Simulation summary

Formula & Case & Method & Remark & ⁶⁷Zn quadrupolar coupling constant C_Q [MHz] & Asymmetry parameter of the nuclear quadrupole interaction \\
\hline
InGaZnO4 (amorphous, low density, 5.53 g/cm³) & Zn atom (neighbours O at 1.90, 1.94 and 2.23 Å; H at 1.60 Å; nearest metal Zn at 2.84 Å; 1.6 Å from the defect) at interstitial H (charge -1; as H on metal; nearest metals Zn at 1.6 Å, Zn at 2.0 Å, Zn at 2.6 Å, Ga at 3.1 Å and Ga at 3.2 Å) & HSE06 on r²SCAN geometries & such values missed their lab check; a learned potential made the glass; usually not the lowest form at this charge & 38.5 & 0.48 \\